- TiNiCu (space group I4mm): DFT (r2SCAN) bulk modulus 175 GPa
- SrMgGe (space group P4/nmm): DFT (r2SCAN) bulk modulus 44 GPa
- ZrCoZn (space group Imma): DFT (r2SCAN) bulk modulus 123 GPa
- Pr2BiO2 (space group I4/mmm): DFT (r2SCAN) bulk modulus 67 GPa
- Ba2CaO3 (space group P-3m1): DFT (r2SCAN) bulk modulus 84 GPa
- Pt3In7 (space group Im-3m): DFT (r2SCAN) bulk modulus 103 GPa
- B2 RhGa (space group Pm-3m): DFT (r2SCAN) bulk modulus 211 GPa
- ZnAlAsSe (space group Pmn21): DFT (r2SCAN) bulk modulus 69 GPa
- SrCa2O3 (space group P-3m1): DFT (r2SCAN) bulk modulus 108 GPa
- ZnAlAsS (space group Pmn21): DFT (r2SCAN) bulk modulus 74 GPa
- 8H-zinc sulphide (space group P63mc): DFT (r2SCAN) bulk modulus 78 GPa; vs observed: ZnS (cubic, F-43m): bulk modulus = 78 GPa (293 K, polycrystal average from single-crystal data)
- Pt2Si (diplatinum silicide) (space group I4/mmm): DFT (r2SCAN) bulk modulus 228 GPa